copper (space group No. 225), Al-Ti complex formed by replacing two Cu atoms with one Al and one Ti, 108-site supercell, 3.55 Å apart, on lattice sites 3.57 Å apart, sharing 4 host neighbours / PBEsol on rescaled r2SCAN geometries (remark: the same calculation in r2SCAN missed its lab check on indium's pairs in Cu and Ag) / E_bind (> 0 attractive, < 0 repulsive) 0.030 eV